Computed values

rhombohedral La6TeO12 [R-3] by HSE06 hybrid DFT => calculated band gap 4.58 eV
BiAsO3 [P21/c] by G0W0 with spin-orbit coupling => calculated band gap 3.86 eV
tetragonal Cu2MgSiTe4 [I-4] by r2SCAN+rVV10 => density 5.22 g/cm³, energy above competing phases 39 meV/atom, cohesive energy 3.42 eV/atom
Cd3Zn7Al4Se15 [Cm], neutral Cd vacancy, Cd-rich by r2SCAN meta-GGA => formation energy 0.81 eV
Hf3V6C8 [P-31m], no spin by r2SCAN meta-GGA => formation energy -0.73 eV per atom
trigonal In2SbS2 [P-3m1] by r2SCAN+rVV10 => bulk modulus 28 GPa
triclinic FeO [P-1], (-121) facet by r2SCAN+U+rVV10 => surface energy 1.07 J/m²
tetragonal RhTaVO6 [P42nm] by r2SCAN+U => largest atomic moment 0.85 μB, magnetisation 0.00 T, lead of parallel spins over the best other order -7 meV per magnetic atom